Simulation summary

Formula  Symmetry  Case  Theory  Remark  Result
A15 Nb3Sn  Pm-3n  -  DFT (r2SCAN)  -  density of states within about 0.4 eV of the Fermi level 1.107 states/eV per atom
L12 trinickel silicide  -  Be incorporated on the Si sublattice (Be_Si), 1 in 8  hybrid DFT (HSE06)  -  density of states within about 0.4 eV of the Fermi level 0.521 states/eV per atom
Mn7RuN8  P4/mmm  far pair  DFT (r2SCAN)  not the ground state  density of states within about 0.4 eV of the Fermi level 0.466 states/eV per atom; spin polarisation near the Fermi level 44.83 %; net spin moment of the cell 52.84 μB; largest spin moment on one atom 3.528 μB
ordered Ta0.5Nb0.5Ge2  C2/m  -  hybrid DFT (HSE06)  -  density of states within about 0.4 eV of the Fermi level 0.238 states/eV per atom
Zr2Ti3Si4  P21/c  -  DFT (PBEsol)  -  density of states within about 0.4 eV of the Fermi level 0.618 states/eV per atom; shear modulus (Hill average) 109.3 GPa; Young's modulus (Hill average) 265.5 GPa; Poisson's ratio (Hill average) 0.215; longitudinal speed of sound in a polycrystal 7.686 km/s; transverse speed of sound in a polycrystal 4.631 km/s
WV3SeTe7  Cm  neutral Te vacancy (site 5 of 7), 36-atom cell  hybrid DFT (HSE06)  -  density of states within about 0.4 eV of the Fermi level 0.124 states/eV per atom; spin polarisation near the Fermi level 33.23 %; net spin moment of the cell 11.03 μB; largest spin moment on one atom 1.954 μB
CuAl7  Cm  In incorporated on the Al sublattice (In_Al) (next to 8 Al and 4 Cu), 1 in 42  hybrid DFT (HSE06)  -  density of states within about 0.4 eV of the Fermi level 0.303 states/eV per atom
ditungsten carbide (W2C)  Pbcn  -  hybrid DFT (HSE06)  -  density of states within about 0.4 eV of the Fermi level 0.382 states/eV per atom
Ti4Zr2CoRh5  I4/mmm  -  DFT (r2SCAN)  -  density of states within about 0.4 eV of the Fermi level 0.692 states/eV per atom; spin polarisation near the Fermi level 19.29 %; largest spin moment on one atom 1.446 μB
Ti3Rh3Pt3CuPd2  P-1  -  DFT (r2SCAN)  -  density of states within about 0.4 eV of the Fermi level 0.513 states/eV per atom; shear modulus (Hill average) 111.7 GPa; Young's modulus (Hill average) 289.1 GPa; energy of mixing from TiRhPtPd and TiRhPtCu in the Pmmm structure -0.311 meV/atom; Poisson's ratio (Hill average) 0.293; longitudinal speed of sound in a polycrystal 5.485 km/s
Ta2Pd9Te  P4/mmm  -  hybrid DFT (HSE06)  -  density of states within about 0.4 eV of the Fermi level 0.273 states/eV per atom
ordered Sr0.5Ca0.5RuO3  Amm2  -  hybrid DFT (HSE06)  -  density of states within about 0.4 eV of the Fermi level 0.309 states/eV per atom